Simulation summary

Formula & Symmetry & Method & Result \\
\hline
Li3InRh2O6 & C2/m & r2SCAN & electron DOS effective mass 2.5 m_e; effective conduction band density of states (300 K) 9.6e+19 per cm³; energy offset of the second conduction band from the first 0.35 eV; mh* 6.1 m_e; hole DOS effective mass 17 m_e; effective density of states for holes at T = 300 K 1.8e+21 per cm³ \\
Rb2KPuO5 & Immm & r2SCAN & electron DOS effective mass 13 m_e; effective conduction band density of states (300 K) 1.2e+21 per cm³; gap to the next-higher conduction band in the same spin channel 0.00 eV; mh* 4.7 m_e; hole DOS effective mass 6.7 m_e; effective density of states for holes at T = 300 K 4.3e+20 per cm³ \\
NaLiMn2F6 & R3 & r2SCAN+U & electron DOS effective mass 0.39 m_e; effective conduction band density of states (300 K) 6.1e+18 per cm³; gap to the next-higher conduction band in the same spin channel 1.60 eV; energy of the opposite-spin conduction band minimum above the CBM 0.05 eV; hole DOS effective mass 25 m_e; effective density of states for holes at T = 300 K 3.2e+21 per cm³ \\
Y2Sc4C3S3 & C2/c & r2SCAN & electron DOS effective mass 0.87 m_e; effective conduction band density of states (300 K) 2e+19 per cm³; energy offset of the second conduction band from the first 0.44 eV; mh* 0.44 m_e; hole DOS effective mass 0.67 m_e; effective density of states for holes at T = 300 K 1.4e+19 per cm³ \\